Crystal  Symmetry  Case  Theory  Remark  Result
monoclinic HZO  Pc  titanium atom occupying a hafnium lattice site, polar orthorhombic phase, Hf and Zr in alternate (001) planes, charge +1, spin 1/2, about C1 symmetry  HSE06 hybrid DFT  a lower, rearranged state exists  integrated spin density summed over all Hf sites -0.01 electrons; integrated spin density summed over all O sites 1.06 electrons; integrated spin density summed over all Ti sites -0.04 electrons; integrated spin density summed over all Zr sites -0.01 electrons
hafnon (hafnium silicate)  -  missing hafnium atom, charge +2, spin 1, about C2 symmetry  r2SCAN on HSE06 geometries  the state is in doubt  integrated spin density summed over all Hf sites -0.02 electrons; integrated spin density summed over all O sites 2.04 electrons; integrated spin density summed over all Si sites -0.02 electrons
monoclinic HfO2  P21/c  Mn on Hf's site, charge +2, spin 5/2, about C1 symmetry  PBEsol on HSE06 geometries  -  integrated spin density summed over all Hf sites -0.03 electrons; integrated spin density summed over all Mn sites 2.72 electrons; integrated spin density summed over all O sites 2.31 electrons